Calculated properties

crystal, space group, system, theory, remark, result
ordered Pd3Te0.5Se1.5, R3, -, PET-OMat-S (machine-learned potential), -, S-wave velocity of the polycrystalline material 1.783 km/s; elastic-constant Debye temperature T_D 220.2 K
RhTa2, I4/mcm, -, DFT (PBEsol), -, bulk elastic modulus 242 GPa
Pt4Cu, I4/m, -, DFT (PBEsol), -, lowest zone-center optical phonon frequency (negative if imaginary) 103.6 cm-1
Sn3WHf2, R-3m, -, DFT (PBEsol), -, elastic tensor component C33 239.7 GPa; elastic tensor component C44 47.95 GPa; ν_VRH 0.398; longitudinal wave velocity of the polycrystalline aggregate 3.670 km/s; S-wave velocity of the polycrystalline material 1.508 km/s; elastic-constant Debye temperature T_D 183.1 K
Cu2AuPtPd, Cm, -, DFT-LDA, -, theoretical electronic band gap 0.00 eV
TaRh2, Cmcm, on the lattice of TaPt2, optPBE-vdW, -, electronic DOS in a window of about ±0.2 eV centered on the Fermi energy 1.060 states/eV per atom
Ag2HOCl, P4mm, -, r²SCAN+D3(BJ), -, formation energy -0.57 eV/atom
Au2LaCa, Fm-3m, -, optB88-vdW, -, formation energy -0.92 eV/atom
ordered Cu2ZrSe1.5S1.5, Cm, -, r2SCAN meta-GGA, -, orientationally averaged effective hole mass (harmonic average) 0.678 m0; maximum zone-centre phonon frequency ω_max of the modelled cell 364.1 cm-1; mixing energy relative to Cu2ZrS3 and Cu2ZrSe3 in the C2/m structure 9.114 meV per atom
ordered GeAs0.25P0.75, I4mm, -, DFT-LDA, -, electronic DOS in a window of about ±0.4 eV centered on the Fermi energy 0.233 states/eV per atom; mixing energy relative to GeP and GeAs in the I4mm structure 10.2 meV per atom
cubic Al3Zr, -, -, DFT-LDA, -, electronic DOS in a window of about ±0.2 eV centered on the Fermi energy 0.452 states/eV per atom; mean Fermi speed 7.170 10⁵ m/s
BiSb3SeTe5, Pm, on the lattice of InSb3SeTe5, PET-OMat-S+D3(BJ) (machine-learned potential), without LO-TO splitting, highest-frequency Γ mode without LO–TO splitting 172 cm-1